Calculated properties

Formula	Space group	System	Functional	Average volume per atom [Å³ per atom]
strontium silver magnesium phosphide Sr₃Ag₂Mg₂P₄	P-3m1, #164	-2% (10-10) biaxial strain	PBEsol	22.0